Computed values

compound	theory	remark	ΔG_ads (harmonic approximation, 200 °C, 10 Pa) [eV]	ΔG_ads (harmonic approximation, 300 °C, 10 Pa) [eV]	ΔG_ads (harmonic approximation, 400 °C, 10 Pa) [eV]
MoO2Cl2 adsorbed on Mo/Si-terminated tetragonal MoSi2(110)	optB88-vdW//rev-vdW-DF2	the same calculation in rev-vdW-DF2 missed its lab check on binding energies	-2.28	-1.99	-1.69